| compound | symmetry | case | functional | remark | result |
|---|---|---|---|---|---|
| manganese aluminum (MnAl) | Pm-3m | - | r²SCAN | - | net moment 1.60 μB per atom |
| MAX-phase GaTi₂N | - | ε = +2.25% along [0001], all other strain components zero | HSE06 | - | density of states within about 0.2 eV of the Fermi level 0.304 states/eV per atom; energy relative to the unstrained cell 5.775 meV/atom; uniaxial stress, positive in tension 6.606 GPa |
| MgSn4Se5 | I4/m | - | LAK | doubtful | hole mass (harmonic mean over directions) 0.340 m_e |
| Ru₄Zr₂TaGe₂Si₂ | Immm | - | r²SCAN-L | doubtful: it includes the strain energy of another functional's geometry | energy of formation -0.55 eV per atom |
| Mn₂CrI₆ | C2/m | (001) plane strained biaxially by -0.5% | BEEF-vdW | - | calculated band gap 0.27 eV |
| RbScTe2 | R-3m | - | HSE06 | - | calculated band gap 1.64 eV |
| Ga₂Pd₅Sr | Immm | - | SOGGA11 | - | density of states within about 0.2 eV of the Fermi level 0.297 states/eV per atom |
| CH₅NS₂ | Pc | P = 4 GPa | HSE06+D3 | - | volume 10.8 Å³ per atom |
| TiWPtCu | Pm | - | PBEsol | - | density of states within about 0.2 eV of the Fermi level 0.645 states/eV per atom |
| C₄H₁₂Ag₂N₄O₈Pt | P2₁/c | P = 2 GPa | DD-RSH-CAM | - | calculated smallest direct gap 4.675 eV |
| AgLaSe2 | R-3m | - | MGGAC | doubtful | hole mass (harmonic mean over directions) 0.592 m_e |
| Ga₃AlP₄ | P3m1 | - | vdW-DF | doubtful: it includes the strain energy of another functional's geometry | energy of formation -0.49 eV per atom |
| Mg2Si | Pnma | at 12 GPa | HSE06 | - | density of states within about 0.4 eV of the Fermi level 0.112 states/eV per atom |
| NbPbNO₂ | P4/mmm | P = 3 GPa | LDA | - | volume 12.8 Å³ per atom |
| CoIrTi₄ | P4/mmm | shear strain of +2.4% between the [100] and [001] directions | vdW-DF | - | density of states within about 0.2 eV of the Fermi level 0.609 states/eV per atom; spin polarisation near the Fermi level 3.65 % |
| Au₄Ge | I4/m | - | PET-OMAD-S (machine-learned potential) | - | elastic constant C44 18.77 GPa; Poisson's ratio (Hill average) 0.453; longitudinal speed of sound in a polycrystal 3.028 km/s; transverse speed of sound in a polycrystal 0.891 km/s; elastic Debye temperature 117.3 K |